Simulation summary

Q: What does r2SCAN0 give for molybdenum incorporated on the tin sublattice (Mo$_{Sn}$) in zirconium tin sulfide (ZrSnS$_4$) (space group Pmn2$_1$, orthorhombic) (substituted fraction x = 1/4) (remark: doubtful: the run may have ended in a false, metastable or unconverged electronic or spin state)?
A: The calculated occupied-unoccupied gap is 0.000 eV, the total spin moment m$_s$ of the cell is 0.500 Bohr magnetons and the highest spin moment of any atom is 0.634 Bohr magnetons.

Task: estimate the PBEsol result for uranium cobalt silicide (UCo$_2$Si$_2$) (space group Fmmm, orthorhombic).
Answer: length of lattice vector a 5.417 Å, cell parameter along the b axis 5.422 Å and c lattice constant 9.484 Å

Q: What does LDA give for sulfur incorporated on the tellurium sublattice (S$_{Te}$) (site 1 of 2) in Y$_8$GeAs$_3$Te$_4$ (space group R-3m, rhombohedral) (substituted fraction x = 1/8) (remark: doubtful: it includes the strain energy of another functional's geometry)?
A: The substitutional energy is -0.99 eV.

Task: estimate the r²SCAN result for a neutral Pt vacancy (next to 1 Mn and 11 Pt) in MnPt8 (space group I4/mmm) (27-atom cell, Pt-rich) (remark: doubtful).
Answer: formation energy 1.33 eV

Q: What does PBEsol give for a neutral Ni-on-Mn antisite in MnNiCu2 (space group I-4m2) (32-atom cell)?
A: The mean outward relaxation of the nearest neighbours around the defect is -0.023 Å and the maximum displacement of a host atom from its unrelaxed position is 0.029 Å.

Task: estimate the r²SCAN result for ordered Cd$_{0.75}$Hg$_{0.25}$S(110) (space group Pmn2$_1$, orthorhombic) (10.8 Å thick film).
Answer: surface energy γ 0.35 J/m2

Q: What does PBEsol give for the (100) surface plane of lanthanum gold zinc germanide (LaAuZn$_2$Ge) (space group I4mm, tetragonal) (4.2 Å thick film)?
A: The density of electronic states g(E) within roughly 0.2 eV on either side of the Fermi level is 0.755 states/eV per atom.

Q: What does r2SCAN+SOC give for vanadium incorporated on the niobium sublattice (site 1 of 2) in hafnium niobium titanium carbide (Hf$_4$Nb$_2$TiC$_7$) (space group Imm2, orthorhombic) (substituted fraction x = 1/4)?
A: The density of electronic states g(E) within roughly 0.4 eV on either side of the Fermi level is 0.254 states/eV per atom.

Task: estimate the r²SCAN result for Cl substituting for S in Hf4SeS (space group P-6m2) (1 in 4).
Answer: density of electronic states g(E) within roughly 0.4 eV on either side of the Fermi level 0.518 states/eV per atom

Q: What does HSE06 give for the (10-11) surface plane of copper antimonide (Cu$_2$Sb$_3$) (space group R-3c, rhombohedral) (11.2 Å thick film)?
A: The density of electronic states g(E) within roughly 0.2 eV on either side of the Fermi level is 0.320 states/eV per atom.

Task: estimate the HSE06 result for Fe2Pd7 (space group Fmmm).
Answer: calculated band-gap energy 0.00 eV

Q: What does BEEF-vdW give for nitrogen incorporated on the oxygen sublattice (N$_{O}$) (site 3 of 4) in beryllium lanthanum oxide (Be$_2$La$_2$O$_5$) (space group C2/c, monoclinic) (substituted fraction x = 1/20)?
A: The total spin moment m$_s$ of the cell is 1 Bohr magnetons and the highest spin moment of any atom is 0.485 Bohr magnetons.

Q: What does OFR2 give for the Nb-V-Ru compound Nb$_2$V$_3$Ru (space group Cmmm, orthorhombic) (remark: doubtful: it includes the strain energy of another functional's geometry)?
A: The energy relative to the composition-weighted average of Nb$_5$Ru and V$_5$Ru in their Cmmm forms is 54.86 meV per atom.

Q: What does HSE06 give for the (110) surface plane of magnesium zinc telluride (MgZn$_2$Te$_3$) (space group C222$_1$, orthorhombic) (5.9 Å thick film)?
A: The electron affinity χ is 3.31 eV.

Q: What does r²SCAN give for barium incorporated on the lanthanum sublattice (Ba$_{La}$) (6-fold site) in lanthanum titanium oxide (La$_4$Ti$_3$O$_{12}$) (space group R-3, rhombohedral) (substituted fraction x = 1/12) (remark: doubtful: a label or description may not fit the structure that was computed)?
A: The mean distance between the dopant and its 6 nearest neighbours is 2.677 Å.

Task: estimate the r²SCAN result for palladium phosphide (Pd$_4$P) (space group I4$_1$/a, tetragonal).
Answer: average volume per atom 14.8 Å³/atom

Task: estimate the LDA result for N substituting for O (site 3 of 8) in Ti3SeO8 (space group P1) (1 in 24).
Answer: total spin moment m$_s$ of the cell 1 Bohr magnetons and highest spin moment of any atom 0.811 Bohr magnetons

Task: estimate the HSE12s result for a neutral Ca vacancy (next to 3 Ca, 1 La and 12 Zn) in Ca3LaZn8 (space group P3) (36-atom cell).
Answer: density of electronic states g(E) within roughly 0.4 eV on either side of the Fermi level 0.407 states/eV per atom

Task: estimate the HSE06 result for the (010) surface of BeHg5Te6 (space group Cm) (13.5 Å film).
Answer: calculated lowest direct band-gap energy E$_{dir}$ 1.229 eV

Q: What does r2SCAN+rVV10 give for the neutral V_Cr defect in BaCuCrAs₂ (space group No. 119) (25-atom supercell)?
A: The density of electronic states g(E) within roughly 0.4 eV on either side of the Fermi level is 0.406 states/eV per atom, the spin polarization near the Fermi level is 78.70 %, the total spin moment m$_s$ of the cell is 9 Bohr magnetons and the highest spin moment of any atom is 2.889 Bohr magnetons.

Q: What does optB88-vdW give for boron incorporated on the sulfur sublattice (B$_{S}$) (site 3 of 3) in platinum sulfide (Pt$_2$S$_3$) (space group C2/m, monoclinic) (substituted fraction x = 1/18)?
A: The density of electronic states g(E) within roughly 0.4 eV on either side of the Fermi level is 0.210 states/eV per atom.

Task: estimate the HSE06 result for the (100) surface plane of Ta-Cr compound Ta$_4$Cr (space group I4/m, tetragonal) (3.6 Å thick film) (remark: doubtful: it includes the strain energy of another functional's geometry).
Answer: surface energy γ 2.31 J/m2

Q: What does HSE06 give for the (100) surface plane of tantalum ruthenium oxide (TaRuO$_4$) (space group I4$_1$md, tetragonal) (10.2 Å thick film)?
A: The magnetic moment is 0.17 μB per atom.

Task: estimate the vdW-DF-C09 result for potassium osmium bromide (K$_2$OsBr$_6$) (space group C2/m, monoclinic) (remark: doubtful: it includes the strain energy of another functional's geometry).
Answer: ΔE$_f$ -1.28 eV atom⁻¹